formula; space group; case; theory; remark; conduction band minimum below the vacuum level [eV]; measured
WMoTe4; Cm; ultrathin sheet, 2L; DFT-LDA; doubtful; 4.03; -
In5Sb4Bi; R3m; (11-20) surface, 4.6 Å film; DFT (PBEsol); -; 3.75; -
BNbO4; I41/amd; (110) surface, 6.5 Å film; DFT (PBE); -; 4.96; -
magnesium metasilicate (MgSiO3); C2/m; (100) surface, 5.2 Å thick film; DFT (PBE); -; 3.37; -
InSbTe3; -; ultrathin sheet; rSCAN; doubtful; 5.02; -
(101)-oriented tetragonal germanium oxide surface; -; 7.3 Å thick film; DFT-LDA; -; 5.86; -
(11-20)-oriented CuPt-type InAlP2 surface; -; 6.1 Å thick film; DFT (PBE); -; 4.78; -
Pt4SeS7; P3m1; ultrathin sheet, 2L; HSE03; doubtful; 4.84; -
gallium(III) arsenide (GaAs); -; (110)-oriented film, ~8 Å thick; r2SCAN meta-GGA; -; 3.91; -
Ge2SSe; P21/m; sheet, 4 layers; rev-vdW-DF2; -; 3.80; -
(100)-oriented orthorhombic magnesium germanium nitride surface; -; 5.5 Å thick film; DFT (PBEsol); -; 3.43; -
(001)-oriented Cs3HF2 surface; Immm; 19.2 Å thick film; HSE06@PBE; -; 0.65; -
AIS (AgInS2); Pna21; (010) surface, 12.3 Å thick film; DFT-LDA; -; 5.04; -
(11-20)-oriented ZnSnAsSb surface; R3m; 4.3 Å thick film; rev-vdW-DF2; -; 4.30; -
indium gallium zinc oxide (InGaZnO4); R3m; (11-20) surface, 6.6 Å thick film; DFT-LDA; -; 4.93; -
CdI2-type magnesium dibromide; P-3m1; ultrathin sheet, 4L; DFT (PBE); -; 2.72; -
ZrSSe; P-3m1; ultrathin sheet, 1 layer thick; PBE+D3(BJ); -; 5.18; -
(100)-oriented Al5N3As2 surface; I-4m2; 3.5 Å thick film; DFT (PBE); -; 3.51; -
3R-gallium(II) selenide; -; ultrathin sheet, 3L; vdW-DF-cx; -; 3.79; GaSe (phase not stated): electron affinity 3.35 eV
BaCaF4; R-3m; (11-20) surface, 10.3 Å film; PBE0@PBE; -; 0.43; -
PdSeS; Pca21; (100) surface, 5.8 Å film; DFT (PBEsol); -; 4.70; -
(0001)-oriented 4H-germanium surface; -; 13.3 Å thick hydrogen-passivated film; RPBE; -; 4.27; -
antifluorite Li2Se; Fm-3m; (111) surface, 10.3 Å film; SCAN; -; 1.04; -
(001)-oriented monoclinic zirconium oxide surface; P21/c; 5.2 Å thick film; DFT (PBE); -; 3.13; ZrO2 (phase not stated): electron affinity 2.4 eV